Calculated properties

At the HSE level, an ordered TaW0.2Mo0.8(1 1 0) slab (space group P4/mmm, #123) (6.8 Å film) (remark: doubtful) shows a density of states within about 0.2 eV of the Fermi level of 0.744 states/eV per atom.
At the LDA level, a (0001)-oriented film of Co (about 10 Å thick, with Ir for the outermost Co) shows a density of states within about 0.2 eV of the Fermi level of 1.127 states/eV per atom, a spin polarisation near the Fermi level of -10.78 % and a largest spin moment on one atom of 1.679 μB.
According to vdW-DF3-opt2, Au3Sn4 (space group C2/m, #12) has a density of states within about 0.2 eV of the Fermi level of 0.380 states/eV per atom.
According to vdW-DF-C09, Mg2LaY2 (space group Cmcm) has a density of states within about 0.2 eV of the Fermi level of 1.207 states/eV per atom.
At the r²SCAN level, the (010) surface of Zr2Ti3RuN6 (space group C2/m) (13.8 Å film) shows a density of states within about 0.2 eV of the Fermi level of 0.605 states/eV per atom.
At the r²SCAN level, a Ta3Ni2(1 1 0) slab (space group I4/mmm, #139) (8.9 Å film) shows a density of states within about 0.2 eV of the Fermi level of 1.028 states/eV per atom.
At the mBEEF level, a VW3(1 1 0) slab (space group Fm-3m, #225) (4.4 Å film) (remark: doubtful) shows a density of states within about 0.2 eV of the Fermi level of 1.162 states/eV per atom.
At the r2SCAN+rVV10 level, a free-standing 2D crystal of MnGeS4 (space group C2/m, #12) (1 layer) shows a density of states within about 0.2 eV of the Fermi level of 0.123 states/eV per atom, a spin polarisation near the Fermi level of 18.24 % and a largest spin moment on one atom of 3.065 μB.
According to WC, the (010) surface of TaW3 (space group Immm) (4.5 Å film) has a density of states within about 0.2 eV of the Fermi level of 1.201 states/eV per atom.
At the r²SCAN level, a (11-20) film of ScCu4P2 (about 8 Å thick (on the ordered crystal's own axes), with Au for the outermost Cu) shows a density of states within about 0.2 eV of the Fermi level of 0.269 states/eV per atom.
According to vdW-DF-C09, a HfNi2As2(11-20) slab (space group P-3m1, #164) (5.9 Å film) has a density of states within about 0.2 eV of the Fermi level of 0.683 states/eV per atom.
At the r2SCAN+rVV10 level, a TaMoNiAl(1 1 0) slab (space group F-43m, #216) (8.7 Å film) shows a density of states within about 0.2 eV of the Fermi level of 0.676 states/eV per atom.
At the WC level, a MgIn8(0 0 1) slab (space group I4/mmm, #139) (7.3 Å film) (remark: doubtful) shows a density of states within about 0.2 eV of the Fermi level of 0.180 states/eV per atom.
According to GGA-PBEsol, the (110) surface of WSnS3Te (space group Imm2) (10.5 Å film) has a density of states within about 0.2 eV of the Fermi level of 0.348 states/eV per atom.
At the HISS level, a TiRhCoZn(1 1 0) slab (space group F-43m, #216) (4.2 Å film) shows a density of states within about 0.2 eV of the Fermi level of 0.458 states/eV per atom.
According to GGA-PBEsol, a Hf5Bi4(0 0 1) slab (space group I4/m, #87) (7.6 Å film) has a density of states within about 0.2 eV of the Fermi level of 0.926 states/eV per atom.
At the r2SCAN+SOC level, the (010) surface of VMo3 (space group Immm) (10.9 Å film) shows a density of states within about 0.2 eV of the Fermi level of 0.760 states/eV per atom.
At the HSE level, a V7W6(10-11) slab (space group R-3m, #166) (12.6 Å film) shows a density of states within about 0.2 eV of the Fermi level of 0.583 states/eV per atom.
At the GGA-PBEsol level, the (10-10) surface of Zr2MoB6 (space group P6/mmm) (13.9 Å film) shows a density of states within about 0.2 eV of the Fermi level of 0.365 states/eV per atom.
According to LDA, a (001)-oriented film of CaPd2Sn (about 11 Å thick (on the ordered crystal's own axes)) has a density of states within about 0.2 eV of the Fermi level of 0.395 states/eV per atom.
According to GGA-PBEsol, a H-phase Ti2AlN(10-10) slab (7.7 Å film) has a density of states within about 0.2 eV of the Fermi level of 0.774 states/eV per atom.
According to HSE, AgAl (space group P4/nmm, #129) has a density of states within about 0.2 eV of the Fermi level of 0.257 states/eV per atom.
According to GGA-PBEsol, the (001) surface of CrNi2 (space group I4/mmm) (16.0 Å film) has a density of states within about 0.2 eV of the Fermi level of 1.187 states/eV per atom.
According to BEEF-vdW, a (100)-oriented film of Ag8Cu (about 9 Å thick ({731} on the underlying cubic axes), with Pd for the outermost Ag) has a density of states within about 0.2 eV of the Fermi level of 0.319 states/eV per atom.